Simulation summary

| Compound | Symmetry | Theory | Remark | Formation energy per atom [eV atom⁻¹] | experimental value |
|---|---|---|---|---|---|
| VCrB2 | Cm | PBEsol | - | -0.7 | - |
| MoAg | R-3m | LDA | - | 0.5 | - |
| Hf₄C₃S | No. 65 | LDA | doubtful: it includes the strain energy of another functional's geometry | -1.1 | - |
| Cu₂Te | No. 12 | vdW-DF3-opt2 | - | 0.0 | Cu2Te (phase not stated): formation enthalpy = -10 kcal/mol (298 K) |
| SrZn₂InGe | No. 107 | BEEF-vdW | - | -0.3 | - |
| Tl₂AgRhCl₆ | No. 225 | HSE06 | - | -0.9 | - |
| Sn₅S₇ | No. 164 | rev-vdW-DF2 | - | -0.5 | - |
| Mg₂Zn₃SSe₄ | No. 160 | r2SCAN | - | -1.1 | - |
| HfZrPt₂Pd₄ | No. 123 | PBEsol | - | -1.0 | - |
| CdCu₂ZnO₄ | No. 65 | PBEsol | - | -0.8 | - |
| BaAgSeF | No. 129 | HSE06 | doubtful: it includes the strain energy of another functional's geometry | -2.2 | - |
| HfIr6Ge6 | P6/mmm | HSE06 | doubtful: it includes the strain energy of another functional's geometry | -0.4 | - |
| Ta₂V₃Rh | No. 166 | HSE06 | - | -0.4 | - |
| Ir3NiCu2 | P4mm | PET-OMat-S (machine-learned potential) | - | 0.1 | - |
| Bi₂Sb₂Se₃ | No. 166 | PET-OMAD-S+D3(BJ) (machine-learned potential) | - | -0.3 | - |
| Li₂ZnGeS₄ | No. 31 | PBEsol | - | -0.9 | - |
| Cs₂TeCl₄Br₂ | No. 139 | HSE06 | - | -1.3 | - |
| Hg₄SeSTe₂ | No. 82 | PBEsol | - | -0.2 | - |
| Y₄AuCd | No. 123 | PBEsol | - | -0.4 | - |
| TiPtCo2 | P21/m | r2SCAN+rVV10 | - | -0.4 | - |
| LaGaSbBi | No. 20 | PET-MAD-S 1.6 (machine-learned potential) | - | -0.7 | - |
| SrPd2GaAl | I-4m2 | PBEsol | - | -0.7 | - |
| AgPS₂ | No. 99 | PBEsol+D3 | - | -0.2 | - |
| VMo₈ | No. 139 | PET-OMAD-S (machine-learned potential) | - | 0.0 | - |